Formula	Symmetry	System	Functional	Result	experimental value
ZrHfN2O	No. 107	-	MACE-MPA-0 (machine-learned potential)	lowest q = 0 optical phonon frequency ν_opt (minus sign if imaginary) 130.0 cm^-1	-
intermetallic MnNi7	No. 225	(001) biaxial strain, ε = -2.25%	MEAM (force field)	volume 10.9 Å3/atom	-
lanthanum scandium tin nitride La2Sc2Sn2N	No. 139	-	HSE06	volume 24.4 Å3/atom	-
rhombohedral As2Te3	-	-	mBJ	calculated bandgap energy 0.33 eV	As2Te3 (C2/m): band gap = 1.0 eV (298 K)